Simulation summary

crystal & space group & case & theory & result & measured \\
\hline
Pd2AgZn & I4/mmm & (110) surface & r2SCAN & surface formation energy 1.25 J m-2 & - \\
La1 Ni1 O6 Sb1 & P312 & - & r2SCAN & formation energy -2.03 eV atom⁻¹ & - \\
CsYO2 & R-3m & - & r2SCAN+rVV10 & calculated band-gap energy 3.05 eV & - \\
cesium chloride (CsCl$_{3}$) & P6$_{3}$/mmc & - & HSE06+D3 & average volume per atom 29.6 Å³ per atom & - \\
Zr$_{2}$AlN MAX phase & - & - & r2SCAN & magnetization M 0.00 μB/atom & - \\
BiGeTe3 & R-3 & temperature: 600, bands: hse06, carriers: holes, doping: 19 & AMSET without the carriers' screening of phonons (r2SCAN's bands fitted to HSE06's, with spin-orbit coupling) & AMSET-calculated hole mobility μ$_{h}$ at 600 K 16 cm² V⁻¹ s⁻¹; hole drift mobility along the second-best axis at T = 600 K from AMSET 16 cm² V⁻¹ s⁻¹; polar optical phonon (POP) fraction of intrinsic hole scattering at 600 K 92 %; inverse hole lifetime due to polar phonons in the impurity-free crystal at 600 K 133.4 per ps; hole mobility at p = 10¹⁹ cm⁻³ and 600 K (AMSET) 15 cm² V⁻¹ s⁻¹; hole conductivity σ$_{p}$ from AMSET (10¹⁹ holes/cm³, 600 K) 24 S/cm & - \\
AcBi$_{2}$ intermetallic & Cmce & - & r2SCAN+rVV10 & ρ 10.02 g/cm³; energy relative to the most stable decomposition products 6 meV per atom; cohesive energy E$_{c}$ 3.83 eV atom⁻¹; D(E$_{F}$) 0.35 per eV per atom & - \\
aluminum hafnium molybdenum oxide (AlHfMo$_{3}$O$_{8}$) & P6$_{3}$mc & - & r2SCAN+U & modulus of elasticity in shear 65 GPa; modulus of elasticity in tension 173 GPa & - \\
magnesium zirconium tantalum nitride (Mg$_{5}$ZrTa$_{2}$N$_{8}$) & C2/m & - & r2SCAN & compression modulus 200 GPa & - \\
F2 Nb1 O2 Tl1 & Pc & - & r2SCAN & calculated E$_{g}$ (direct) 3.33 eV & - \\
Al3AsS6 & P63 & - & HSE06 & calculated band-gap energy 3.49 eV & - \\
B1 N1 & P4$_{2}$/mnm & - & r2SCAN & formation energy -1.21 eV atom⁻¹ & B1 N1 (hexagonal, P63/mmc): formation enthalpy = -254.4 kJ/mol, or -1.318 eV/atom (298 K) \\